{"formula": "an O vacancy in amorphous In-Ga-Zn oxide (In:Ga:Zn = 2:3:1)", "case": "mean over samples, Fermi level at the conduction band minimum, against ½O2", "xc": "HSE06 (relaxed in HSE06)", "remark": "a learned potential made the glass; not checked against measurements", "minimum formation energy among the sites for charge +2 [eV]": 2.20, "minimum formation energy among the sites for charge 0 [eV]": 2.46}
{"formula": "lone Pb atom on a free-standing graphene sheet with a 555777-type double vacancy", "xc": "RPBE on r2SCAN+rVV10 geometries", "remark": "the same calculation in r2SCAN+rVV10 missed its lab check", "binding energy at the most stable site, relative to the free atom (positive = bound) [eV]": 1.52, "energy at the top of the pass-through barrier, relative to the atom far from the sheet [eV]": 7.22, "ΔE_min (ref. adatom on pristine sheet) [eV]": -1.55, "energy at the through-sheet saddle point with respect to an adatom on the defect-free sheet [eV]": 7.20}